First-principles data

Q: What does WC give for Zn2AlBiO6 (R3)?
A: The calculated bandgap energy is 0.96 eV.

Task: estimate the HSE12s result for AlGaSe₅ (I4̄) (P = 1.5 GPa).
Answer: calculated bandgap energy 2.37 eV

Task: estimate the r2SCAN+rVV10 result for Cd₂SSe₄Zn₃ (R3m).
Answer: calculated bandgap energy 1.32 eV

Q: What does PBEsol give for Mg2ZnSSe2 (Imm2)?
A: The calculated bandgap energy is 2.12 eV.

Task: estimate the HISS result for Br₂ISc (C2/m) (keeping the TlBr₂I lattice).
Answer: calculated bandgap energy 0.81 eV

Q: What does LDA+SOC give for Te₂V (P6̄m2)?
A: The calculated bandgap energy is 0.00 eV.

Task: estimate the HSE06 result for N₃WY (Pm) (+2.4% (001) biaxial strain).
Answer: calculated bandgap energy 1.77 eV

Task: estimate the HSE06 result for ordered CaS₀.₅Se₀.₅ (R3̄m).
Answer: calculated bandgap energy 3.12 eV